Compound	Space group	Case	Functional	Remark	Energy of substitution [eV]
MnGa12	Im-3	Cu substituting for Mn, 1 in 4	r2SCAN+rVV10	doubtful: it includes the strain energy of another functional's geometry	0.67
V3Te2	I4/mmm	P substituting for Te, 1 in 10	vdW-DF-cx	doubtful: it includes the strain energy of another functional's geometry	-0.42
PdCa4N2	Cmcm	Ba on the Ca site (4-fold site), 1/16 substitution	LDA	doubtful: it includes the strain energy of another functional's geometry	0.81
In2FeTi6	P-62m	W on the Ti site (13-fold site), 1/18 substitution	PET-OMAD-S (machine-learned potential)	-	0.96
L12 Co3V	-	Ge on the vanadium site, 1/8 substitution	SOGGA	-	0.12
V3Te	Pm-3n	I on the Te site, 1/8 substitution	LDA	doubtful: it includes the strain energy of another functional's geometry	1.62
BeCu2SnTe4	I-4	Bi substituting for Te, 1 in 16	PET-MAD-S 1.6+D3(BJ) (machine-learned potential)	-	1.32
Mo2TaZrS8	Pmm2	Bi on the Mo site (site 1 of 2), 1/4 substitution	rev-vdW-DF2	doubtful: it includes the strain energy of another functional's geometry	3.93
Sc5SiS4	I4/m	Ga substituting for Si, 1 in 4	HSE06	doubtful: it includes the strain energy of another functional's geometry	0.58
Co7Fe2Sc3	R-3m	Os on the Fe site, 1/6 substitution	PBEsol	-	0.27
Nb6VAl	Pm-3	Mo substituting for V, 1 in 4	PET-OMat-S (machine-learned potential)	-	-0.19
D022 Al3Ta	I4/mmm	Ag on the Al site (site 1 of 2), 1/27 substitution	r2SCAN	-	1.37
SrRhPF	P4/nmm	In substituting for Rh, 1 in 8	r2SCAN	-	2.60
6R-TaS2	-	Ca on the Ta site (site 2 of 2), 1/8 substitution	OFR2	doubtful: it includes the strain energy of another functional's geometry	1.29
PdTiSi	Pnma	Nb on the Ti site, 1/8 substitution	AM05	doubtful: it includes the strain energy of another functional's geometry	0.43
Ti5Ir3	P4/mmm	Mo substituting for Ti (site 3 of 3), 1 in 20	PBEsol	-	1.13
Ir8BaP4	P-1	As on the P site, 1/8 substitution	r2SCAN+SOC	doubtful: it includes the strain energy of another functional's geometry	1.02
CoTiGe	Pnma	Si on the Ge site, 1/8 substitution	r2SCAN+SOC	doubtful: it includes the strain energy of another functional's geometry	-0.61
KHS	Cmcm	P on the S site, 1/8 substitution	PBEsol	-	2.81
ZnZrSc4	P4/mmm	Ag on the Zn site, 1/4 substitution	HSE06	-	0.43
In3Se4	R-3m	Be on the In site (3-fold site), 1/12 substitution	TM	doubtful: it includes the strain energy of another functional's geometry	-0.04
Al2CuPtTi2	P-6m2	Hf on the Ti site, 1/16 substitution	HSE06	doubtful: the cells may differ in a second way, such as a distortion that only some of them made, so their differences needn't come from the stated change	-0.52
NbPt3	P21/m	Bi substituting for Nb (site 2 of 2), 1 in 8	GAM	-	2.05
M-TaYO4	-	Bi on the Y site, 1/8 substitution	LDA	doubtful: it includes the strain energy of another functional's geometry	7.08
Pb2Cd2S3Se	R-3m	Sb substituting for Se, 1 in 4	PBEsol	-	2.08
Sc2ZnVO6	P1	N substituting for O (site 3 of 6), 1 in 18	PBEsol	-	3.18
Zr3Pd4	R-3	Pt substituting for Pd (site 2 of 3), 1 in 16	r2SCAN	-	-0.69
YMnCrSi2	I-4m2	La substituting for Y, 1 in 5	MACE-MPA-0 (machine-learned potential)	-	0.62
orthorhombic In2Ba2O5	-	Pb on the In site (6-fold site), 1/8 substitution	optB86b-vdW	doubtful: it includes the strain energy of another functional's geometry	1.92
Hf2TiNi4Si4	Immm	Ag substituting for Ni, 1 in 12	TM	doubtful: it includes the strain energy of another functional's geometry	2.23
MnMoWV	F-43m	Nb on the vanadium site, 1/8 substitution	rSCAN	doubtful: it includes the strain energy of another functional's geometry	0.40
SiSe2	P2_1/c	Re on the Si site (site 2 of 2), 1/8 substitution	LDA	doubtful: it includes the strain energy of another functional's geometry	2.96